Q: What does r2SCAN+rVV10//rev-vdW-DF2 give for H–N bond cleavage in adsorbed NH, leaving H* and N*, on RhAl(110) with mixed Al/Rh termination (remark: not checked against measurements)?
A: The Δ_rE for separately adsorbed species is 0.62 eV.

Q: What does r2SCAN+rVV10//rev-vdW-DF2 give for cleavage of adsorbed cyclo[CH(SiH2)CHCHCHCH] into adsorbed cyclopentadienyl and adsorbed SiH2 on the Si-terminated Mo3Si(110) surface (remark: not checked against measurements)?
A: The Δ_rE for separately adsorbed species is -0.08 eV.

Task: estimate the optB88-vdW//r2SCAN+rVV10 result for the reaction C4H7O* + H2O → butanal + OH* at a full inhibitor layer of butanal (bound by butanal → C4H7O* + ½ H2; 4.0 per nm²) on bare W(110) (1.48 nm² cell) (remark: r2SCAN+rVV10 missed its lab check on layers' densities and losses).
Answer: ΔE_rxn (separated reactants → adsorbed products) -0.36 eV

Q: What does optB88-vdW//r2SCAN+rVV10 give for the reaction RuO4 → RuO4* (between the inhibitors) at a full inhibitor layer of butylamine (bound by BuNH2 → C4H10N* + ½ H2; 6.1 per nm²) on clean Cu(111) surface (cell footprint 1.48 nm²) (remark: not checked against measurements)?
A: The ΔE_rxn (separated reactants → adsorbed products) is -1.65 eV.

Q: What does r2SCAN+rVV10//rev-vdW-DF2 give for the elementary step CH4* → CH3* + H* on CH-covered Ru(0001) with 13.8 preadsorbed CH per nm² (1.02 nm² of surface per periodic cell) (remark: not checked against measurements)?
A: The Δ_rE for separately adsorbed species is 1.55 eV.

Task: estimate the optB88-vdW//rev-vdW-DF2 result for the dissociation of adsorbed MoO2I2 into adsorbed MoO2I and I on Mo(321) (remark: this method puts whole depositions too far uphill).
Answer: Δ_rE for separately adsorbed species -0.20 eV

Task: estimate the ωB97M-V//r2SCAN+rVV10 result for the reaction Hacac → C5H7O2* + H* (Hacac = acetylacetone (enol)) on AlN(0001) with three NH2 and one NH3 per four surface Al atoms (cell footprint 1.00 nm²) (remark: not checked against measurements; the polar slab has an unscreened field).
Answer: ΔE_rxn (separated reactants → adsorbed products) -0.56 eV

Q: What does r2SCAN+rVV10//rev-vdW-DF2 give for CH3C(C)C(C)CH3(ad) → 2 CH3CC(ad) on RuSi(110) (CsCl type, Ru/Si-terminated) (remark: not checked against measurements)?
A: The Δ_rE for separately adsorbed species is 0.96 eV.

Q: What does optB88-vdW//rev-vdW-DF2 give for bond cleavage in MoO2(NH3)* yielding MoO2(NH2)* and H* on the Mo/N-terminated (001) facet of β-phase Mo2N (remark: this method puts whole depositions too far uphill)?
A: The Δ_rE for separately adsorbed species is -0.35 eV.

Q: What does rev-vdW-DF2 give for the reaction Rh(MeCp)* + O* → Rh(cyclo[C(CH2)CHCHCHCH])* + OH* on Rh(211) (remark: this method puts whole depositions too far uphill)?
A: The Δ_rE for separately adsorbed species is -0.48 eV.

Q: What does RPBE//rev-vdW-DF2 give for Si loss from SiC(CH3)(NCH3)2* to give Me-amd* + Si* on the Ir(111) facet (Me-amd: N,N'-dimethylacetamidinate) (remark: not checked against measurements)?
A: The Δ_rE for separately adsorbed species is -3.04 eV.

Task: estimate the r2SCAN+rVV10 result for the reaction O-H* + MoO2Cl2 → O-MoO2Cl* + HCl at a full inhibitor layer of CF3C2H4SH (bound by CF3C2H4SH + OH* → C3H4SF3* + H2O; 2.7 per nm²), less one molecule per cell, on non-crystalline Al2O3 with 7.2 surface OH groups per square nanometer (cell footprint 1.11 nm²) (remark: not checked against measurements; one patch of a glass that a learned potential made; the slab has a lower form).
Answer: ΔE_rxn (separated reactants → adsorbed products) -0.82 eV and energy of the separated products relative to the separated reactants -0.50 eV

Q: What does ωB97M-V//r2SCAN+rVV10 give for the reaction O-H* + Hf(OtBu)4 → O-Hf(OtBu)3* + tBuOH (Hf(OtBu)4 = tetrakis(tert-butoxo)hafnium) on hydroxylated m-ZrO2(-111) with 4.5 bridging OH/nm² (cell footprint 1.33 nm²) (remark: not checked against measurements)?
A: The ΔE_rxn (separated reactants → adsorbed products) is -2.34 eV, the energy of the separated products relative to the separated reactants is -1.73 eV, the overall reaction energy, separated reactants to separated products (annealed surface) is -1.94 eV and the desorption energy of the gaseous by-product is 0.61 eV.

Task: estimate the optB88-vdW//rev-vdW-DF2 result for the surface reaction SiHN(CH3)2(a) → N(CH3)2(a) + SiH(a) over Si-terminated PtSi(011) (axes b < a < c) (remark: not checked against measurements).
Answer: Δ_rE for separately adsorbed species 0.05 eV

Q: What does RPBE//rev-vdW-DF2 give for the elementary step IrH* → Ir* + H* on the Si-terminated (011) facet of IrSi (indexed in the cell with b < a < c) (remark: this method puts whole depositions too far uphill)?
A: The Δ_rE for separately adsorbed species is 0.25 eV.

Task: estimate the r2SCAN+rVV10 result for the reaction Si-H + H2 → Si-H + H2 of one molecule with one Si-H bond in amorphous hydrogenated silicon carbonitride (a-SiCN:H) containing 39 at.% hydrogen (Si36N22C28H54 model) (one representative site: d(Si–H) = 1.49 Å, attacked Si neighbors 1 H + 1 N + 2 C, leaving H neighbors 1 Si) (remark: this method missed its lab check on reaction energies; the glass is a bond-switching model; an exchange, so it measures only a rearrangement of the glass).
Answer: energy change on reaction (starting from the free gas and the empty glass, by-product lost to the gas phase, negative if energetically favoured) 0.00 eV

Q: What does optB88-vdW//rev-vdW-DF2 give for the fragmentation of adsorbed Al(C2H5)2I into Al(C2H5)I and C2H5 adspecies on Al-terminated Al3Ta(110) (remark: this method puts whole depositions too far uphill)?
A: The Δ_rE for separately adsorbed species is 0.18 eV.

Task: estimate the optB88-vdW//rev-vdW-DF2 result for Ni(PF3)4(a) → Ni(PF3)3(a) + PF3(a), NiSi(111), Ni/Si termination (remark: this method puts whole depositions too far uphill).
Answer: Δ_rE for separately adsorbed species -1.05 eV

Q: What does HSE06-D3(BJ)//r2SCAN+rVV10 with a ωB97M-V cluster correction give for the reaction NH2* → NH* + H* (decomposition of an adsorbed fragment; the group's H moves to a surface C atom that is two bonds from its site) at two neighbouring top atoms (C-NH2 and bare C) on otherwise H-covered 4H-SiC(000-1) (0.98 nm² cell) (remark: not checked against measurements)?
A: The energy change of the reaction is -0.36 eV.

Q: What does rev-vdW-DF2//r2SCAN+rVV10 give for the etch step (*Si)SiCl3 + Cl2(g) → *SiCl + SiCl4(g) (Cl2 breaking the last Si-Si back bond; once the site has reacted with 2 HCl) on Si(111):H with one H per top Si (simulation cell with a 1.15 nm² cross-section parallel to the surface) (remark: not checked against measurements)?
A: The net reaction energy including product desorption, relative to the separated reactants is -3.18 eV.

Task: estimate the RPBE//rev-vdW-DF2 result for the dissociation of adsorbed cyclo[CH(SiI3)CHCHCHCH] into adsorbed Cp and SiI3 on the Ni-terminated (100) surface of δ-Ni2Si (lattice parameters b < a < c) (remark: not checked against measurements).
Answer: Δ_rE for separately adsorbed species -1.44 eV

Task: estimate the RPBE//rev-vdW-DF2 result for the reaction SiHCH3* → SiCH3* + H* on Si-terminated ZrSi2(021) (axes c < a < b) (remark: not checked against measurements).
Answer: Δ_rE for separately adsorbed species -0.46 eV

Q: What does optB88-vdW//rev-vdW-DF2 give for the reaction AlH(CH3)2Br* → Al(CH3)2Br* + H* on Al-terminated γ-TiAl(110) (remark: this method puts whole depositions too far uphill; a bond is so stretched that an adsorbate may be little more than its pieces)?
A: The Δ_rE for separately adsorbed species is -0.50 eV.

Q: What does r2SCAN on r2SCAN+rVV10 geometries give for the reaction Si-O + HF → Si-F + H-O of one molecule with one Si-O bond in amorphous Al2SiO5 (at one 1.7 Å bond picked as typical, with the attacked Si bonded to 4 O, and the leaving O to 2 Si and 1 Al at angles of 92° and 139° to the bond) (remark: the same calculation in r2SCAN+rVV10 missed its lab check on reaction energies; a learned potential made the glass; other bonds change too; the search is unsure in glasses with a metal; includes a lasting rearrangement of the glass)?
A: The E(product) − E(empty glass) − E(free molecule) is 0.01 eV.